First-principles data

| Crystal | Symmetry | Theory | Result |
|---|---|---|---|
| C₂₂H₂₀Ag₂F₆N₄O₆S₂ | P1̄ | r2SCAN+rVV10 | 2p orbital population per F atom (occupied states) 5.1; normalized first moment of the occupied F 2p projected density of states about the VBM -6.59 eV |
| AgBa₆PtRh | P3̄1c | DFT (r2SCAN) | 5p orbital population per Ba atom (occupied states) 6.0; barycentre of the filled part of the Ba 5p band referenced to the Fermi energy -14.18 eV; 4d orbital population per Rh atom (occupied states) 9.1; barycentre of the filled part of the Rh 4d band referenced to the Fermi energy -1.75 eV; 5d orbital population per Pt atom (occupied states) 9.5; barycentre of the filled part of the Pt 5d band referenced to the Fermi energy -2.99 eV |
| Cr₂F₁₁RbSr₂ | I4/mmm | r2SCAN+U | 4p orbital population per Rb atom (occupied states) 6.0; normalized first moment of the occupied Rb 4p projected density of states about the VBM -8.49 eV; 3d orbital population per Cr atom (occupied states) 3.9; normalized first moment of the occupied Cr 3d projected density of states about the VBM -2.02 eV; 2p orbital population per F atom (occupied states) 5.7; normalized first moment of the occupied F 2p projected density of states about the VBM -3.59 eV |
| ScZrFeIr | F-43m | DFT (r2SCAN) | 3d orbital population per Sc atom (occupied states) 1.9; barycentre of the filled part of the Sc 3d band referenced to the Fermi energy -2.25 eV; 4d orbital population per Zr atom (occupied states) 3.1; barycentre of the filled part of the Zr 4d band referenced to the Fermi energy -2.52 eV; 3d orbital population per Fe atom (occupied states) 7.0; barycentre of the filled part of the Fe 3d band referenced to the Fermi energy -1.24 eV |
| Np₂PuRb₃Te₆ | P3̄1m | r2SCAN+rVV10 | 4p orbital population per Rb atom (occupied states) 6.0; normalized first moment of the occupied Rb 4p projected density of states about the VBM -11.74 eV; 6d orbital population per Np atom (occupied states) 1.9; 5f orbital population per Np atom (occupied states) 4.2; normalized first moment of the occupied Np 5f projected density of states about the VBM -0.57 eV; 6d orbital population per Pu atom (occupied states) 2.1 |
| CuGaPdRh | F4̄3m | DFT (r2SCAN) | 4s orbital population per Ga atom (occupied states) 1.2; barycentre of the filled part of the Ga 4s band referenced to the Fermi energy -7.18 eV; 4p orbital population per Ga atom (occupied states) 2.2; barycentre of the filled part of the Ga 4p band referenced to the Fermi energy -3.98 eV |
| BaRhAuP | P4/nmm | DFT (r2SCAN) | 3p orbital population per P atom (occupied states) 3.9; barycentre of the filled part of the P 3p band referenced to the Fermi energy -4.40 eV |
| BLaO₅Te | Pbca | DFT (r2SCAN) | 5d orbital population per La atom (occupied states) 1.1; normalized first moment of the occupied La 5d projected density of states about the VBM -2.92 eV; 4f orbital population per La atom (occupied states) 0.2; normalized first moment of the occupied La 4f projected density of states about the VBM -1.87 eV; 2p orbital population per B atom (occupied states) 1.0; normalized first moment of the occupied B 2p projected density of states about the VBM -4.02 eV |
| As₃La₂Pd₆ | P6̄2m | DFT (r2SCAN) | 5d orbital population per La atom (occupied states) 2.0; barycentre of the filled part of the La 5d band referenced to the Fermi energy -3.05 eV; 4f orbital population per La atom (occupied states) 0.2; barycentre of the filled part of the La 4f band referenced to the Fermi energy -2.30 eV; 4d orbital population per Pd atom (occupied states) 9.2; barycentre of the filled part of the Pd 4d band referenced to the Fermi energy -3.26 eV |
| CsK2AgBr4 | Cmcm | r2SCAN+rVV10 | 4p orbital population per Br atom (occupied states) 5.7; normalized first moment of the occupied Br 4p projected density of states about the VBM -1.26 eV |
| Ba₄MgO₁₂Sn₃ | Im3̄m | DFT (r2SCAN) | 2p orbital population per O atom (occupied states) 5.2; barycentre of the filled part of the O 2p band referenced to the Fermi energy -1.62 eV |
| LaAgAl2 | Cmcm | DFT (r2SCAN) | 3p orbital population per Al atom (occupied states) 2.3; barycentre of the filled part of the Al 3p band referenced to the Fermi energy -2.21 eV |
| NaTlYCl5 | C2/c | r2SCAN+rVV10 | 6s orbital population per Tl atom (occupied states) 2.0; normalized first moment of the occupied Tl 6s projected density of states about the VBM -2.75 eV; 6p orbital population per Tl atom (occupied states) 0.7; 4d orbital population per Y atom (occupied states) 1.6; 3p orbital population per Cl atom (occupied states) 5.5; normalized first moment of the occupied Cl 3p projected density of states about the VBM -1.55 eV |
| Ba₄Ge₅Si₂ | P2/m | DFT (r2SCAN) | 3p orbital population per Si atom (occupied states) 3.2; barycentre of the filled part of the Si 3p band referenced to the Fermi energy -3.55 eV |
| AgAuPd₂ | I4/mmm | DFT (r2SCAN) | 4d orbital population per Pd atom (occupied states) 9.4; barycentre of the filled part of the Pd 4d band referenced to the Fermi energy -1.98 eV; 4d orbital population per Ag atom (occupied states) 9.8; barycentre of the filled part of the Ag 4d band referenced to the Fermi energy -4.24 eV; 5d orbital population per Au atom (occupied states) 9.7; barycentre of the filled part of the Au 5d band referenced to the Fermi energy -3.96 eV |
| Cu₅Ni₄Pt₄ | I4/m | DFT (r2SCAN) | 3d orbital population per Ni atom (occupied states) 8.8; barycentre of the filled part of the Ni 3d band referenced to the Fermi energy -2.11 eV; 5d orbital population per Pt atom (occupied states) 9.1; barycentre of the filled part of the Pt 5d band referenced to the Fermi energy -3.49 eV; 3d orbital population per Cu atom (occupied states) 9.7; barycentre of the filled part of the Cu 3d band referenced to the Fermi energy -2.69 eV |
| Ga₃Sb₃Ti₁₀ | P6̄2m | DFT (r2SCAN) | 3d orbital population per Ti atom (occupied states) 3.0; barycentre of the filled part of the Ti 3d band referenced to the Fermi energy -1.47 eV; 4s orbital population per Ga atom (occupied states) 1.2; barycentre of the filled part of the Ga 4s band referenced to the Fermi energy -6.64 eV; 4p orbital population per Ga atom (occupied states) 2.7; barycentre of the filled part of the Ga 4p band referenced to the Fermi energy -2.39 eV |
| CaO₅Ti₂ | Pbam | DFT (r2SCAN) | 3d orbital population per Ti atom (occupied states) 2.0; normalized first moment of the occupied Ti 3d projected density of states about the VBM -2.93 eV; 2p orbital population per O atom (occupied states) 5.0; normalized first moment of the occupied O 2p projected density of states about the VBM -2.02 eV |
| InMg₂Pd₅Si₂ | P4/mbm | DFT (r2SCAN) | 3p orbital population per Si atom (occupied states) 3.0; barycentre of the filled part of the Si 3p band referenced to the Fermi energy -4.40 eV |
| Na₃PuS₆Sc₂ | C2/m | DFT (r2SCAN) | 3d orbital population per Sc atom (occupied states) 1.6; 6d orbital population per Pu atom (occupied states) 2.1; 5f orbital population per Pu atom (occupied states) 5.3; normalized first moment of the occupied Pu 5f projected density of states about the VBM -0.58 eV; 3p orbital population per S atom (occupied states) 4.9; normalized first moment of the occupied S 3p projected density of states about the VBM -3.00 eV |
| V5Mn | Cmmm | DFT (r2SCAN) | 3d orbital population per V atom (occupied states) 4.0; barycentre of the filled part of the V 3d band referenced to the Fermi energy -1.46 eV; 3d orbital population per Mn atom (occupied states) 5.8; barycentre of the filled part of the Mn 3d band referenced to the Fermi energy -2.10 eV |
| Ca₃Mg₄Y₂ | P3̄m1 | DFT (r2SCAN) | 4d orbital population per Y atom (occupied states) 2.6; barycentre of the filled part of the Y 4d band referenced to the Fermi energy -0.91 eV |
| LaMgY₂ | Immm | DFT (r2SCAN) | 5d orbital population per La atom (occupied states) 2.6; barycentre of the filled part of the La 5d band referenced to the Fermi energy -0.97 eV; 4f orbital population per La atom (occupied states) 0.1; barycentre of the filled part of the La 4f band referenced to the Fermi energy -0.44 eV; 4d orbital population per Y atom (occupied states) 2.1; barycentre of the filled part of the Y 4d band referenced to the Fermi energy -0.82 eV |
| Al₈La₃Pt₃ | C2/m | DFT (r2SCAN) | 3p orbital population per Al atom (occupied states) 2.1; barycentre of the filled part of the Al 3p band referenced to the Fermi energy -3.24 eV |
| Ag₇F₁₂Y | P1̄ | DFT (r2SCAN) | 4d orbital population per Ag atom (occupied states) 9.7; normalized first moment of the occupied Ag 4d projected density of states about the VBM -1.63 eV; 4d orbital population per Y atom (occupied states) 1.0; normalized first moment of the occupied Y 4d projected density of states about the VBM -4.37 eV; 2p orbital population per F atom (occupied states) 5.6; normalized first moment of the occupied F 2p projected density of states about the VBM -3.79 eV |
| Fe₄Zn₃ | I4/mmm | DFT (r2SCAN) | 3d orbital population per Fe atom (occupied states) 6.8; barycentre of the filled part of the Fe 3d band referenced to the Fermi energy -2.53 eV; 3d orbital population per Zn atom (occupied states) 10; barycentre of the filled part of the Zn 3d band referenced to the Fermi energy -7.56 eV |
| C₂H₆KO₆P | P2₁/c | r2SCAN+rVV10 | 3p orbital population per K atom (occupied states) 6.0; normalized first moment of the occupied K 3p projected density of states about the VBM -10.51 eV; 1s orbital population per H atom (occupied states) 0.5; normalized first moment of the occupied H 1s projected density of states about the VBM -5.76 eV; 2p orbital population per C atom (occupied states) 2.5; normalized first moment of the occupied C 2p projected density of states about the VBM -4.48 eV |
| B₂Hf₂Zn | Cmmm | DFT (r2SCAN) | 5d orbital population per Hf atom (occupied states) 3.2; barycentre of the filled part of the Hf 5d band referenced to the Fermi energy -2.67 eV; 3d orbital population per Zn atom (occupied states) 9.9; barycentre of the filled part of the Zn 3d band referenced to the Fermi energy -7.39 eV; 2p orbital population per B atom (occupied states) 2.6; barycentre of the filled part of the B 2p band referenced to the Fermi energy -3.99 eV |
| GeMnO | P1 | DFT (r2SCAN) | 2p orbital population per O atom (occupied states) 5.1; barycentre of the filled part of the O 2p band referenced to the Fermi energy -5.07 eV |
| AuHfPdRh | Pmmm | DFT (r2SCAN) | 5d orbital population per Au atom (occupied states) 9.5; barycentre of the filled part of the Au 5d band referenced to the Fermi energy -5.96 eV |
| SrV2SbO8 | C2/m | r2SCAN+U | 3d orbital population per V atom (occupied states) 3.0; barycentre of the filled part of the V 3d band referenced to the Fermi energy -5.80 eV; 5s orbital population per Sb atom (occupied states) 0.9; barycentre of the filled part of the Sb 5s band referenced to the Fermi energy -9.01 eV; 5p orbital population per Sb atom (occupied states) 1.1; barycentre of the filled part of the Sb 5p band referenced to the Fermi energy -7.74 eV |
| CrO₇Pb₂Te | P2₁/c | DFT (r2SCAN) | 5s orbital population per Te atom (occupied states) 1.4; normalized first moment of the occupied Te 5s projected density of states about the VBM -8.17 eV; 5p orbital population per Te atom (occupied states) 1.9; normalized first moment of the occupied Te 5p projected density of states about the VBM -4.10 eV; 2p orbital population per O atom (occupied states) 4.8; normalized first moment of the occupied O 2p projected density of states about the VBM -2.65 eV |